First-principles data

* Co4TbB(10-11) in P6/mmm, outermost layer Tb, subsurface Co and, on the other side, outermost layer Co, subsurface Co and 2 Co: r2SCAN mean surface energy 2.20 J/m², mean tensile surface stress averaged over directions 0.9 N/m